Simulation summary

RPBE on r2SCAN geometries predicts that one impact of a neutral 25 eV Ar atom on Si(100)-(2×1), with one F on each dimer atom (incident along the normal, aimed at a point 0.1 Å from the highest Si atom, on a line that passes 0.59 Å from F 1.5 Å above the top and 0.10 Å from Si at the top, slab at 0 K, at the moment of the greatest force on the projectile) (remark: not checked against measurements; one trajectory, not a mean) has a relative potential energy (reference: substrate at rest, projectile far from the surface) of 8.89 eV.